[PBEsol ΔSCF on r²SCAN geometries] monoclinic HfO2 (space group #14), S–Sr defect pair (S_O–Sr_Hf), charge -2, on the O site with 3 Hf at 2.04 to 2.14 Å, atom: Sr with 6 O at 2.28 to 2.51 Å and 1 S at 2.77 Å, part of the defect (remark: such values missed their lab check, which had only other elements): Sr 3d core-level binding energy shift relative to substitutional Sr on the Hf site in charge state -2 = 0.15 eV